Calculated properties

SiO₂(101) (α-cristobalite, 4.9 NH₂/nm²), reaction N-H* + GaMe3 → N-GaMe2* + CH4 (first ligand exchange), 1.63 nm² cell / transition-state theory on HSE06-D3(BJ)//r2SCAN+rVV10 (remark: r2SCAN+rVV10 missed its lab check on barriers; the surface is metastable, as it has a lower form) / log_10 k(400 °C) for barrier crossing by the adsorbed reactant (k in s⁻¹) 2.6
NH₂/NH-terminated β-Si₃N₄(0001) (6.0 NH₂ nm⁻², 6.0 NH nm⁻²), reaction N-Zr(NMe2)3* + NH3 → N-Zr(NH2)(NMe2)2* + HNMe2 (co-reactant's ligand exchange; following N-H* + Zr(NMe2)4 → N-Zr(NMe2)3* + HNMe2; the grafted Zr is bonded to one NH and one NH2 of the surface), 1.50 nm² cell / transition-state theory on ωB97M-V//r2SCAN+rVV10 with a CCSD(T) cluster correction (remark: r2SCAN+rVV10 missed its lab check on barriers) / base-10 logarithm of the rate constant (s⁻¹) at 300 °C, with the adsorbed state as the initial state 3.3 / base-10 logarithm of the rate constant (s⁻¹) at 400 °C, with the adsorbed state as the initial state 4.5
H/Ge(111) at a coverage of one H on every top-layer Ge atom, etch step (*Ge)3Ge(OH) + H2O(g) + NH3(g) → (*Ge)2Ge(OH)2 + *GeH + NH3(g) (H2O breaking the Ge-Ge back bond, with NH3 as the proton's relay), 1.25 nm² cell / transition-state theory on r2SCAN+rVV10 (remark: this method missed its lab check on barriers) / log10 of the forward rate constant (s⁻¹) at 25 °C, starting from the adsorbed reactant -27.5 / log10 of the forward rate constant (s⁻¹) at 250 °C, starting from the adsorbed reactant -10.9 / log10 of the forward rate constant (s⁻¹) at 600 °C, starting from the adsorbed reactant -2.0
4H-SiC(112̄0) with all other surface sites terminated by H, reaction SiH2Cl* + H* → SiH2* + HCl(g) (elimination from an adsorbed fragment; the group's Cl leaves with the other site's H) at two bonded surface atoms (Si-SiH2Cl and C-H), 1.07 nm² cell / transition-state theory on HSE06-D3(BJ)//r2SCAN+rVV10 (remark: not checked against measurements; the reference surface relaxed to a lower form) / log_10 of the elementary rate constant k in s⁻¹ for passage over the barrier at T = 1100 °C 0.4 / log_10 of the elementary rate constant k in s⁻¹ for passage over the barrier at T = 1350 °C 2.4 / log_10 of the elementary rate constant k in s⁻¹ for passage over the barrier at T = 1600 °C 3.9
2×2 adatom structure of clean Si(111), reaction In(CH3)3(g) → In(CH3)2* + CH3* (dissociative adsorption; In(CH3)2 goes to the Si rest atom and CH3 to the Si adatom) at an adatom and the nearest rest atom (bare Si and bare Si), 1.54 nm² cell / transition-state theory on RPBE//r2SCAN+rVV10 (remark: r2SCAN+rVV10 missed its lab check on barriers) / base-10 logarithm of the rate constant (s⁻¹) at 400 °C, with the adsorbed state as the initial state 12.1
hydroxylated m-HfO₂(1̄11) (2.3 terminal OH nm⁻², 2.3 bridging OH nm⁻²), reaction O-H* + WF6 → O-WF5* + HF (first ligand exchange), 1.31 nm² cell / transition-state theory on r2SCAN+rVV10 (remark: this method missed its lab check on barriers; other bonds change too) / base-10 logarithm of the rate constant (s⁻¹) at 100 °C, with the adsorbed state as the initial state 0.0 / base-10 logarithm of the rate constant (s⁻¹) at 200 °C, with the adsorbed state as the initial state 2.9 / base-10 logarithm of the rate constant (s⁻¹) at 300 °C, with the adsorbed state as the initial state 4.7 / base-10 logarithm of the rate constant (s⁻¹) at 400 °C, with the adsorbed state as the initial state 6.0
otherwise clean InN(10-10), reaction Ga(CH3)2* → GaCH3* + CH3* (decomposition of an adsorbed fragment; the group's CH3 moves to a surface In atom that is three or more bonds from its site, and its Ga atom bonds to a surface N atom that is two bonds from its site) at two bonded surface atoms (In-H and N-Ga(CH3)2), 1.61 nm² cell / transition-state theory on RPBE//r2SCAN+rVV10 (remark: r2SCAN+rVV10 missed its lab check on barriers) / log10 of the rate coefficient for crossing the barrier, in s⁻¹, at 400 °C 8.8 / log10 of the rate coefficient for crossing the barrier, in s⁻¹, at 550 °C 9.5 / log10 of the rate coefficient for crossing the barrier, in s⁻¹, at 700 °C 9.9
hydroxylated α-Al2O3(0001), with 15.3 bridging OH per nm², reaction O-AlMe2* + N2O → O-AlMe(OMe)* + N2 (oxidant's insertion; following O-H* + AlMe3 → O-AlMe2* + CH4; the grafted Al is bonded to one O and one OH of the surface), 1.37 nm² cell / transition-state theory on r2SCAN+rVV10 (remark: not checked against measurements) / base-10 logarithm of the rate constant (s⁻¹) at 300 °C, with the adsorbed state as the initial state -0.7 / base-10 logarithm of the rate constant (s⁻¹) at 400 °C, with the adsorbed state as the initial state 1.1